Calculated properties

As measured, Ho2O3 (Ia-3) has a band gap of 5.42 eV. When Ho2O3 in C2/m is calculated with r²SCAN+rVV10 (remark: 4f levels left out), the calculated bandgap is 4.63 eV. We ran r²SCAN+rVV10 on NbRbB₂O₆ in #31 and found that its calculated bandgap is 3.79 eV. We ran HSE06 on FeZnO₄ in #13 and found that its calculated bandgap is 1.18 eV. When Pr2SeS2 in Pnma is calculated with HSE06 (remark: 4f levels left out), the calculated bandgap is 1.25 eV.